β-Si3N4 (P63/m), Mn on Si's site, charge +1, spin 1, about Cs symmetry, nucleus: N with 1 Mn at 1.74 Å and 2 Si at 1.78 Å, 1.74 Å from the atom with the most spin / PBEsol on HSE06 geometries / ¹⁴N isotropic hyperfine coupling constant -3.19 MHz / nitrogen-14 anisotropic hyperfine parameter (A∥ − a)/2 0.87 MHz / ¹⁴N nuclear quadrupole coupling constant 0.66 MHz / spin density integrated over the atom's Voronoi cell -0.035 electrons
wurtzite GaN (P63mc), interstitial N next to interstitial N, charge +1, spin 1/2, about C1 symmetry, nucleus: N with 1 N at 1.39 Å and 3 Ga at 1.95 to 2.05 Å, 1.39 Å from the atom with the most spin / PBEsol on HSE06 geometries / ¹⁴N isotropic hyperfine coupling constant 6.29 MHz / nitrogen-14 anisotropic hyperfine parameter (A∥ − a)/2 2.99 MHz / ¹⁴N nuclear quadrupole coupling constant 3.96 MHz / spin density integrated over the atom's Voronoi cell 0.057 electrons